{"compound": "Be4WN4", "space_group": "P3m1", "method": "r²SCAN", "theoretical density [g/cc]": 6.60, "energy above the convex hull of competing phases [meV atom⁻¹]": 22, "crystal binding energy relative to isolated atoms [eV/atom]": 5.75}